Relaxed structures from a DFT study of Ni on Ga's site at the Ga core of the Frank partial of vacancy type in GaAs (F-43m)

They can include metastable forms and reference structures, such as a clean host or a free molecule. Learned potentials proposed many of the starting structures, and made any amorphous part.

The defect in the dipole's cell (As308Ga307Ni, charge +1), relaxed in r2SCAN:
616
Lattice="21.3215 -21.2769 -1.8854 20.0624 21.2769 1.9412 0 0 16.0337" pbc="T T T"
As 23.972 -11.876 0.048
Ga 26.291 -11.042 0.025
As 26.295 -8.586 0.027
Ga 21.698 -7.76 0.049
Ga 28.541 -7.613 -0.006
Ga 7.865 -6.643 0.044
As 21.697 -5.315 0.046
As 28.538 -5.209 0.003
Ga 23.994 -4.551 0.027
As 7.915 -4.174 0.032
Ga 30.582 -3.859 0
Ga 10.278 -3.618 -0.032
Ga 3.353 -2.958 0.031
As 24.099 -2.117 0.026
Ga 26.367 -1.251 0.035
As 3.497 -0.473 0.043
As 37.717 -0.355 0.048
As 19.11 -18.343 0.09
Ga 21.499 -17.58 0.093
As 21.587 -15.118 0.072
Ga 23.944 -14.339 0.059
Ga 16.95 -14.105 0.076
As 17 -11.64 0.07
Ga 19.347 -10.952 0.064
Ga 12.434 -10.404 0.076
As 19.376 -8.502 0.061
As 12.446 -7.95 0.089
Ga 14.815 -7.39 0.059
As 33.037 -7.395 0.069
Ga 35.262 -6.247 0.058
As 14.846 -4.958 0.061
Ga 17.191 -4.327 0.066
As 35.269 -3.725 0.061
Ga 37.633 -2.851 0.06
As 17.248 -1.907 0.092
Ga 29.54 -1.706 0.067
Ga 19.564 -1.176 0.072
Ga 12.703 -0.592 0.096
Ga 14.957 2.129 0.218
As 12.603 1.74 0.872
Ga 9.47 7.584 1.791
As 27.794 -1.998 1.945
As 7.362 6.189 1.94
As 14.089 7.67 1.927
As 9.529 10.048 1.883
Ga 11.668 11.379 1.93
Ga 27.462 -14.284 2.035
As 27.474 -11.779 2.041
Ga 29.68 -10.598 2.021
As 29.747 -8.125 2.037
Ga 25.146 -7.782 2.032
As 25.131 -5.336 2.021
Ga 27.378 -4.405 1.977
As 4.506 -3.839 2.033
Ga 6.895 -3.168 2.034
Ga 23.014 -1.271 2.046
As 7.174 -0.654 2.023
As 34.091 -0.305 2.037
Ga 4.814 0.317 2.021
As 22.978 1.161 2.041
Ga 25.269 1.946 1.995
As 4.972 2.819 2.01
As 32.163 3.432 2.022
Ga 7.378 3.61 2.018
Ga 34.547 4.02 2.021
As 25.308 4.349 2.02
As 18.534 4.526 2.043
Ga 27.648 4.924 1.994
Ga 20.819 5.304 2.023
As 34.653 6.508 2.009
As 27.736 7.352 2.009
As 20.845 7.742 1.993
Ga 30.113 7.866 1.998
Ga 23.156 8.483 1.994
Ga 16.334 8.594 1.963
As 30.127 10.319 1.997
As 23.187 10.923 1.983
As 16.303 11.035 1.952
Ga 25.53 11.592 1.994
Ga 18.609 11.871 1.965
As 25.564 14.041 1.981
As 18.634 14.326 1.957
Ga 20.975 15.105 1.967
As 21.044 17.564 1.961
As 22.684 -18.407 2.102
Ga 17.949 -17.488 2.094
As 25.122 -15.146 2.067
As 18.067 -15.012 2.08
Ga 20.429 -14.278 2.077
As 20.479 -11.816 2.067
As 13.548 -11.341 2.07
Ga 22.815 -11.05 2.055
Ga 15.901 -10.718 2.073
As 22.836 -8.594 2.05
As 15.921 -8.268 2.074
As 8.959 -7.573 2.055
Ga 18.269 -7.624 2.066
Ga 11.309 -6.966 2.064
Ga 31.836 -6.689 2.075
As 18.293 -5.187 2.071
As 11.324 -4.482 2.07
Ga 20.608 -4.46 2.058
Ga 13.732 -4.113 2.067
As 31.795 -4.129 2.102
Ga 34.028 -2.916 2.052
As 20.7 -2.023 2.065
As 13.708 -1.718 2.076
Ga 16.084 -1.071 2.081
Ga 38.949 0.456 2.055
Ga 31.878 0.927 2.067
As 16.261 1.322 2.094
Ga 18.53 2.096 2.067
Ga 13.991 5.275 2.129
As 11.569 4.755 2.541
As 12.746 1.503 3.387
As 10.849 6.896 3.663
Ga 12.891 8.3 3.907
As 12.884 10.736 3.927
As 15.141 14.264 3.948
Ga 26.28 -11.023 4.044
As 26.29 -8.556 4.045
As 12.446 -7.945 4.045
Ga 28.512 -7.505 4.026
As 33.056 -7.42 4.039
As 28.462 -5.079 4.034
Ga 24.022 -4.572 4.045
Ga 30.362 -3.482 4.034
Ga 3.354 -2.962 4.028
As 24.154 -2.137 4.046
Ni 28.907 -1.518 4.035
Ga 26.443 -1.332 4.026
As 3.503 -0.477 4
As 30.573 0.088 4.025
Ga 1.164 0.396 3.996
Ga 35.355 0.521 4.044
As 26.366 1.076 4.018
Ga 28.7 1.636 3.988
Ga 15.042 2.119 4.028
As 8.556 2.614 4.046
As 35.628 3.047 4.029
Ga 3.754 3.653 3.996
As 28.794 4.037 4.009
As 21.909 4.445 4.036
Ga 31.18 4.487 4.016
Ga 24.204 5.199 4.016
Ga 17.429 5.353 4.046
As 31.217 6.936 4.01
Ga 33.587 7.477 4.015
As 24.275 7.622 4.001
As 17.437 7.785 3.986
Ga 26.62 8.249 3.997
Ga 19.731 8.59 3.996
As 26.649 10.686 3.994
As 19.747 11.037 3.975
Ga 29.018 11.244 4
Ga 15.127 11.787 3.954
Ga 22.073 11.797 3.983
As 22.12 14.253 3.973
Ga 24.474 14.965 3.983
Ga 17.462 15.134 3.958
As 17.498 17.602 3.952
Ga 19.869 18.4 3.959
As 19.967 20.877 3.951
As 19.113 -18.342 4.102
Ga 21.502 -17.581 4.107
As 21.586 -15.118 4.084
Ga 23.943 -14.337 4.074
Ga 16.953 -14.105 4.082
As 23.966 -11.871 4.062
As 17.003 -11.641 4.075
Ga 19.35 -10.951 4.072
Ga 12.437 -10.399 4.059
As 19.38 -8.501 4.069
Ga 21.705 -7.762 4.058
Ga 14.812 -7.373 4.084
Ga 7.859 -6.64 4.059
Ga 35.265 -6.238 4.059
As 21.714 -5.315 4.059
As 14.837 -4.935 4.093
Ga 17.187 -4.325 4.075
As 7.901 -4.167 4.063
As 35.263 -3.712 4.053
Ga 37.627 -2.848 4.065
As 17.249 -1.905 4.065
Ga 19.564 -1.171 4.054
Ga 12.709 -0.784 4.134
As 37.704 -0.351 4.061
Ga 8.248 0.112 4.147
As 19.576 1.261 4.098
Ga 21.878 2.011 4.056
As 15.168 4.513 4.088
Ga 10.269 -3.643 4.176
Ga 11.028 3.098 4.252
As 10.354 -1.224 4.814
Ga 9.556 7.341 5.786
As 9.597 9.896 5.831
Ga 29.709 -10.644 5.948
As 7.35 6.152 5.9
As 13.99 7.54 5.938
Ga 11.674 11.348 5.923
Ga 27.496 -14.305 6.045
As 27.489 -11.796 6.033
As 29.759 -8.156 5.994
Ga 31.835 -6.694 5.999
As 31.792 -4.132 5.974
As 4.47 -3.854 6.041
Ga 34.024 -2.923 6.046
Ga 22.999 -1.286 6.044
Ga 4.667 0.338 6.03
Ga 31.884 0.935 5.969
As 23.001 1.148 6.047
Ga 25.273 1.951 6.031
As 4.955 2.821 5.999
As 32.168 3.435 6.02
Ga 7.378 3.602 6.017
Ga 34.557 4.022 6.033
As 25.311 4.351 6.025
Ga 27.641 4.947 5.998
Ga 20.804 5.296 6.04
As 34.655 6.509 6.026
As 27.742 7.366 6.001
As 20.855 7.735 5.997
Ga 30.122 7.871 6.014
Ga 16.247 8.526 5.98
Ga 23.164 8.481 6.001
As 30.13 10.322 6.007
As 23.19 10.92 5.989
As 16.28 10.988 5.961
Ga 25.534 11.578 5.995
Ga 18.589 11.848 5.974
As 25.564 14.031 5.99
As 18.625 14.309 5.963
Ga 20.968 15.096 5.972
As 21.042 17.558 5.962
As 22.696 -18.407 6.114
Ga 17.947 -17.487 6.103
As 25.14 -15.147 6.074
As 18.064 -15.009 6.09
Ga 20.425 -14.277 6.086
As 20.477 -11.815 6.077
As 13.541 -11.315 6.079
Ga 22.812 -11.048 6.067
Ga 15.903 -10.728 6.079
As 22.835 -8.592 6.066
As 15.925 -8.283 6.076
Ga 25.143 -7.777 6.056
As 8.973 -7.58 6.06
Ga 18.27 -7.627 6.074
Ga 11.358 -7.095 6.076
As 25.13 -5.33 6.07
As 18.292 -5.191 6.075
As 11.41 -4.667 6.083
Ga 20.607 -4.464 6.063
Ga 27.377 -4.399 6.088
Ga 13.745 -4.011 6.099
Ga 6.836 -3.169 6.064
As 20.677 -2.027 6.059
As 27.793 -1.989 6.126
As 13.857 -1.566 6.141
Ga 16.205 -1.031 6.085
As 6.925 -0.639 6.083
As 34.083 -0.306 6.054
Ga 38.963 0.454 6.06
As 16.059 1.373 6.133
Ga 18.39 2.111 6.078
As 18.507 4.537 6.069
Ga 13.895 5.09 6.073
As 12.11 3.442 6.385
As 10.384 -1.188 7.341
As 10.705 6.875 7.84
Ga 12.825 8.222 7.932
As 12.867 10.688 7.928
As 15.136 14.256 7.947
Ga 26.291 -11.043 8.046
Ga 28.54 -7.617 8.033
As 33.038 -7.396 8.009
As 7.915 -4.174 8.048
As 35.265 -3.718 8.047
Ga 10.278 -3.619 7.984
Ga 3.354 -2.959 8.046
Ga 29.49 -1.751 8.045
Ga 26.362 -1.313 8.043
Ga 8.335 0.208 7.963
Ga 1.163 0.397 8.035
As 30.555 0.439 8.049
As 19.581 1.256 8.044
Ga 21.88 2.01 8.043
As 8.588 2.824 8.044
As 35.626 3.048 8.043
Ga 3.774 3.653 8.005
As 28.772 4.171 8.048
As 21.919 4.444 8.037
Ga 31.186 4.49 8.031
Ga 24.21 5.2 8.037
As 31.224 6.943 8.024
Ga 33.589 7.499 8.027
As 24.272 7.621 8.01
As 17.445 7.785 7.98
Ga 26.619 8.241 8.013
Ga 19.738 8.587 7.992
As 26.647 10.679 8
As 19.748 11.033 7.98
Ga 29.013 11.242 8.01
Ga 15.107 11.771 7.954
Ga 22.072 11.792 7.989
As 22.111 14.245 7.979
Ga 24.461 14.954 7.986
Ga 17.459 15.131 7.962
As 17.501 17.602 7.953
Ga 19.877 18.402 7.964
As 19.995 20.88 7.957
As 19.111 -18.343 8.108
Ga 21.499 -17.58 8.11
As 21.587 -15.118 8.089
Ga 23.944 -14.339 8.077
Ga 16.955 -14.1 8.095
As 23.971 -11.876 8.066
As 17.002 -11.636 8.088
Ga 19.349 -10.95 8.082
Ga 12.436 -10.4 8.096
As 26.293 -8.587 8.052
As 19.376 -8.501 8.08
As 12.448 -7.947 8.106
Ga 21.698 -7.761 8.071
Ga 14.816 -7.387 8.076
Ga 7.866 -6.644 8.059
Ga 35.26 -6.244 8.057
As 21.695 -5.316 8.074
As 28.54 -5.213 8.05
As 14.848 -4.956 8.077
Ga 23.992 -4.559 8.07
Ga 17.193 -4.325 8.082
Ga 30.593 -3.872 8.078
Ga 37.63 -2.848 8.065
As 24.081 -2.123 8.068
As 17.25 -1.906 8.101
Ga 19.567 -1.176 8.077
Ga 12.704 -0.593 8.11
As 3.499 -0.474 8.059
As 37.704 -0.352 8.061
Ga 35.355 0.523 8.056
As 26.345 1.095 8.067
Ga 28.604 1.823 8.094
As 15.109 4.53 8.116
Ga 17.385 5.355 8.078
Ga 14.956 2.125 8.231
Ga 10.729 4.366 8.159
As 12.603 1.74 8.884
Ga 9.471 7.584 9.796
As 14.089 7.669 9.936
As 9.529 10.048 9.882
Ga 11.669 11.378 9.907
Ga 29.689 -10.627 10.031
Ga 27.415 -4.403 10.045
As 4.506 -3.842 10.048
As 7.175 -0.654 10.039
Ga 4.815 0.316 10.037
As 4.972 2.818 10.026
Ga 7.379 3.61 10.033
Ga 34.561 4.035 10.046
As 25.3 4.359 10.046
Ga 20.82 5.304 10.043
As 7.363 6.189 9.952
As 34.659 6.519 10.034
As 27.731 7.385 10.029
As 20.846 7.742 10.007
Ga 30.116 7.87 10.033
Ga 23.158 8.483 10.015
Ga 16.335 8.593 9.977
As 30.13 10.323 10.017
As 23.188 10.922 9.997
As 16.304 11.034 9.963
Ga 25.531 11.589 9.997
Ga 18.61 11.869 9.98
As 25.565 14.039 9.99
As 18.635 14.324 9.97
Ga 20.976 15.104 9.981
As 21.045 17.563 9.974
As 22.684 -18.41 10.119
Ga 17.948 -17.489 10.112
As 25.122 -15.15 10.083
As 18.068 -15.011 10.098
Ga 20.43 -14.278 10.095
Ga 27.463 -14.292 10.051
As 20.481 -11.815 10.085
As 27.477 -11.791 10.056
As 13.55 -11.335 10.089
Ga 22.818 -11.048 10.073
Ga 15.903 -10.715 10.091
As 22.84 -8.591 10.071
As 15.921 -8.266 10.091
As 29.768 -8.167 10.05
Ga 25.15 -7.775 10.058
As 8.961 -7.567 10.072
Ga 18.268 -7.623 10.085
Ga 11.31 -6.961 10.081
Ga 31.899 -6.79 10.059
As 25.152 -5.324 10.06
As 18.287 -5.186 10.089
As 11.325 -4.479 10.086
Ga 20.599 -4.459 10.08
As 31.912 -4.285 10.072
Ga 13.733 -4.111 10.083
Ga 6.895 -3.168 10.05
Ga 34.067 -2.947 10.067
As 20.675 -2.021 10.08
As 27.711 -1.967 10.064
As 13.709 -1.715 10.091
Ga 22.977 -1.261 10.073
Ga 16.085 -1.069 10.094
As 34.082 -0.312 10.059
Ga 38.95 0.455 10.065
Ga 31.908 0.982 10.078
As 22.964 1.169 10.069
As 16.261 1.323 10.105
Ga 25.253 1.957 10.098
Ga 18.53 2.096 10.072
As 32.173 3.467 10.052
As 18.535 4.526 10.058
Ga 27.629 4.97 10.087
Ga 13.991 5.275 10.141
As 11.568 4.758 10.552
As 12.748 1.505 11.402
As 10.847 6.898 11.674
Ga 12.889 8.304 11.912
As 12.878 10.741 11.922
As 15.14 14.261 11.949
Ga 28.519 -7.59 12.044
Ga 3.353 -2.965 12.044
As 3.503 -0.48 12.016
Ga 1.165 0.394 12.011
Ga 15.043 2.123 12.042
Ga 3.753 3.65 12.012
As 31.219 6.938 12.039
Ga 33.584 7.485 12.04
As 24.271 7.624 12.02
As 17.436 7.786 12.003
Ga 26.606 8.286 12.016
Ga 19.732 8.589 12.014
As 26.644 10.714 12.006
As 19.747 11.036 11.991
Ga 29.02 11.251 12.019
Ga 15.124 11.784 11.963
Ga 22.073 11.797 12
As 22.119 14.252 11.989
Ga 24.474 14.961 11.997
Ga 17.461 15.133 11.969
As 17.499 17.602 11.958
Ga 19.87 18.399 11.971
As 19.968 20.876 11.963
As 19.113 -18.344 12.119
Ga 21.501 -17.584 12.124
As 21.585 -15.121 12.102
Ga 23.942 -14.344 12.091
Ga 16.951 -14.105 12.1
As 23.964 -11.879 12.079
As 17.003 -11.641 12.092
Ga 19.35 -10.951 12.089
Ga 26.278 -11.044 12.061
Ga 12.44 -10.39 12.077
As 26.285 -8.585 12.063
As 19.378 -8.502 12.086
As 12.448 -7.937 12.062
Ga 21.701 -7.76 12.076
As 33.084 -7.471 12.059
Ga 14.812 -7.37 12.101
Ga 7.859 -6.636 12.076
Ga 35.28 -6.262 12.073
As 21.709 -5.315 12.077
As 28.506 -5.193 12.053
As 14.833 -4.933 12.111
Ga 24.011 -4.556 12.065
Ga 17.182 -4.323 12.093
As 7.901 -4.164 12.08
Ga 30.559 -3.881 12.054
As 35.294 -3.735 12.067
Ga 37.646 -2.85 12.079
As 24.088 -2.12 12.071
As 17.238 -1.904 12.084
Ga 29.528 -1.711 12.073
Ga 26.352 -1.254 12.072
Ga 19.549 -1.167 12.074
As 37.714 -0.353 12.07
As 30.538 0.486 12.065
Ga 35.368 0.518 12.06
As 26.397 1.133 12.07
As 19.554 1.265 12.11
Ga 21.847 2.021 12.077
As 8.557 2.614 12.061
As 35.627 3.048 12.053
As 28.745 4.112 12.069
As 15.166 4.518 12.104
As 21.911 4.453 12.055
Ga 31.134 4.484 12.065
Ga 24.213 5.197 12.07
Ga 17.429 5.353 12.062
Ga 10.269 -3.641 12.193
Ga 12.711 -0.781 12.152
Ga 8.249 0.112 12.164
Ga 11.03 3.101 12.267
As 10.355 -1.222 12.833
Ga 28.615 1.817 12.815
Ga 9.56 7.328 13.803
As 9.602 9.874 13.847
As 7.351 6.145 13.917
Ga 11.686 11.313 13.941
Ga 29.719 -10.67 13.972
As 29.782 -8.194 14.016
As 31.909 -4.275 14.044
As 27.732 -1.953 14.049
Ga 4.666 0.336 14.047
As 4.955 2.818 14.016
As 32.162 3.409 14.05
Ga 7.379 3.598 14.034
As 25.343 4.336 14.046
Ga 27.668 5.061 14.043
As 34.655 6.511 14.044
As 27.715 7.455 14.031
As 13.982 7.552 13.954
As 20.855 7.736 14.017
Ga 30.112 7.883 14.036
Ga 16.244 8.528 13.996
Ga 23.165 8.483 14.022
As 30.135 10.334 14.026
As 23.188 10.922 14.008
As 16.274 10.99 13.977
Ga 25.531 11.585 14.017
Ga 18.585 11.847 13.991
As 25.563 14.036 14.009
As 18.62 14.31 13.979
Ga 20.965 15.096 13.988
As 21.04 17.558 13.978
As 22.695 -18.408 14.132
Ga 17.943 -17.488 14.118
As 25.14 -15.15 14.092
As 18.064 -15.01 14.106
Ga 20.425 -14.277 14.103
Ga 27.497 -14.313 14.064
As 20.479 -11.814 14.094
As 27.492 -11.807 14.051
As 13.539 -11.317 14.094
Ga 22.814 -11.045 14.083
Ga 15.9 -10.73 14.096
As 22.839 -8.588 14.079
As 15.922 -8.286 14.093
Ga 25.148 -7.768 14.066
As 8.973 -7.575 14.078
Ga 18.266 -7.629 14.091
Ga 11.358 -7.092 14.094
Ga 31.897 -6.783 14.051
As 25.153 -5.317 14.067
As 18.284 -5.194 14.091
As 11.41 -4.665 14.101
Ga 20.595 -4.464 14.078
Ga 27.412 -4.384 14.056
Ga 13.744 -4.009 14.118
As 4.469 -3.854 14.06
Ga 6.836 -3.169 14.081
Ga 34.08 -2.953 14.069
As 20.651 -2.029 14.083
Ga 22.959 -1.266 14.07
Ga 16.204 -1.028 14.108
As 6.925 -0.638 14.101
As 34.132 -0.337 14.066
Ga 38.966 0.452 14.076
Ga 31.942 0.869 14.067
As 22.943 1.163 14.068
Ga 25.22 1.909 14.058
Ga 18.382 2.114 14.099
Ga 34.536 4.025 14.052
As 18.506 4.539 14.088
Ga 13.892 5.099 14.089
Ga 20.805 5.296 14.062
As 13.856 -1.565 14.161
As 16.053 1.375 14.151
As 12.109 3.449 14.401
Ga 28.624 1.812 15.303
As 10.383 -1.188 15.36
As 10.704 6.876 15.864
Ga 8.334 0.208 15.981
As 26.401 1.135 16.043
Ga 3.773 3.65 16.021
As 28.746 4.115 16.019
Ga 31.138 4.469 16.042
Ga 24.223 5.191 16.028
As 31.218 6.929 16.035
Ga 33.578 7.495 16.04
As 24.27 7.618 16.031
As 17.442 7.787 15.998
Ga 12.822 8.225 15.961
Ga 19.737 8.588 16.009
As 12.861 10.691 15.968
As 26.642 10.698 16.032
As 19.745 11.034 15.997
Ga 29.012 11.248 16.026
Ga 15.104 11.767 15.977
Ga 22.07 11.794 16.007
As 22.109 14.247 15.997
As 15.135 14.252 15.976
Ga 24.459 14.953 16.007
Ga 17.458 15.13 15.983
As 17.502 17.601 15.976
Ga 19.877 18.401 15.984
As 19.998 20.878 15.973
Ga 1.161 0.397 16.053
As 30.546 0.488 16.062
Ga 35.373 0.516 16.072
As 19.564 1.256 16.071
Ga 21.858 2.013 16.068
As 8.589 2.823 16.063
As 35.625 3.044 16.053
As 21.923 4.446 16.059
As 15.106 4.534 16.133
Ga 17.382 5.357 16.096
Ga 26.609 8.266 16.05
Ga 10.73 4.366 16.181
